- Mg3Zn3Mn2Mo7ON14 (space group P3m1): r2SCAN meta-GGA shear modulus G 140 GPa, Young's modulus (Y) 357 GPa
- PdS$_{2}$ (space group C2/c, no. 15): r²SCAN+rVV10 shear modulus G 40 GPa, Young's modulus (Y) 99 GPa
- SrGaSn (space group P63mc): DFT-LDA shear modulus G 32 GPa, Young's modulus (Y) 79 GPa
- CaCu$_{4}$As$_{2}$ (space group R$\bar{3}$m, no. 166): r2SCAN meta-GGA shear modulus G 21 GPa, Young's modulus (Y) 58.6 GPa
- Rb2Sn2O3 (space group Pmmn): r2SCAN meta-GGA shear modulus G 18 GPa, Young's modulus (Y) 44 GPa
- Zr2BeSi2As2 (space group P-4m2): DFT (PBEsol) shear modulus G 87 GPa, Young's modulus (Y) 211 GPa
- Au$_{4}$Be$_{3}$ (space group I4/mmm, no. 139): r2SCAN meta-GGA shear modulus G 44 GPa, Young's modulus (Y) 119 GPa
- V$_{3}$SbO$_{10}$ (space group Pc, no. 7): r²SCAN+rVV10 shear modulus G 41 GPa, Young's modulus (Y) 100 GPa
- Hf$_{3}$Ti$_{2}$TaN$_{6}$ (space group R3m, no. 160): r2SCAN meta-GGA shear modulus G 188 GPa, Young's modulus (Y) 463 GPa
- LiSi3As3 (space group Pnma): r²SCAN+rVV10 shear modulus G 23 GPa, Young's modulus (Y) 55 GPa
- WMo3O6 (space group P1): r²SCAN+U shear modulus G 67 GPa, Young's modulus (Y) 179 GPa
- CaCu$_{2}$Al (space group Pna2$_{1}$, no. 33): DFT (PBEsol) shear modulus G 39 GPa, Young's modulus (Y) 101 GPa